Calculated properties

[HSEsol] manganese gallium silicide Mn2Ga2Si, (0001) film, about 10 Å thick (on the ordered crystal's own axes): density of states within about 0.2 eV of the Fermi level = 0.478 states/eV per atom, spin polarisation near the Fermi level = 7.64 %, largest spin moment on one atom = 3.576 μB
[DFT-HSE06] A15 Mo3Pt, palladium-on-platinum substitution (Pd_Pt), 1 in 8: substitution energy = 0.80 eV
[DFT-PBEsol] InAl3As3Sb (No. 8), (010)-oriented surface, 4.2 Å film: electron affinity = 3.78 eV
[HSE06+D3] SnPtSSe3 (Cm), sheet, 2 layers: calculated band gap = 1.44 eV
[PET-OMat-S (machine-learned potential)] MgZn4S3Se2 (No. 119): volume = 22.1 Å³/atom
[DFT-r2SCAN] ordered ZnSe0.25Te0.75 (No. 215), neutral native tellurium interstitial (Te_i), 32-atom cell: largest shift of a host atom = 1.377 Å
[evGW@r2SCAN] InGa3PSb3 (No. 38), bismuth-on-antimony substitution (Bi_Sb) (next to 3 Ga and 1 In), 1 in 12: calculated widest gap near the Fermi level = 0.409 eV, calculated gap between filled and empty levels = 0.409 eV
[MS-B86bl] potassium strontium bromide KSrBr3 (No. 63), (110)-oriented surface, 12.6 Å film: ionization energy = 6.43 eV
[HSE12s] copper tin oxide Cu6SnO8 (No. 225) (remark: doubtful: the run may have ended in a false, metastable or unconverged electronic or spin state): density of states within about 0.4 eV of the Fermi level = 0.330 states/eV per atom
[DFT (LDA)] ordered Mg0.125Zn0.875O (No. 160), tin-on-zinc substitution (Sn_Zn) (site 4 of 7), 1 in 21 (remark: doubtful: it includes the strain energy of another functional's geometry): substitution energy = 1.48 eV
[DFT-r2SCAN] ruthenium silicide Ru2Si (No. 12), (001)-oriented surface, 5.4 Å film: work function = 4.60 eV
[DFT (LDA)] Mn3Fe (P63/mmc), (10-11) surface, 11.5 Å film: calculated band gap = 0.00 eV
[DFT-r2SCAN] SrGe2Sb2 (No. 12): shear modulus (Hill average) = 24.83 GPa, Young's modulus (Hill average) = 61.86 GPa, Poisson's ratio (Hill average) = 0.246, longitudinal speed of sound in a polycrystal = 3.655 km/s, transverse speed of sound in a polycrystal = 2.121 km/s, elastic Debye temperature = 229.0 K
[PET-OMAD-S (machine-learned potential)] SrPb3Ge2Se8 (No. 5): formation energy = -0.63 eV/atom
[DFT-PBEsol] Cr3Al4 (I4/mmm), (100) surface, 7.5 Å film (remark: doubtful): density of states within about 0.2 eV of the Fermi level = 0.714 states/eV per atom, spin polarisation near the Fermi level = -11.82 %, largest spin moment on one atom = 3.049 μB
[DFT-PBEsol] ZrPtGa intermetallic (No. 190), yttrium-on-zirconium substitution (Y_Zr), 1 in 12: substitution energy = -0.09 eV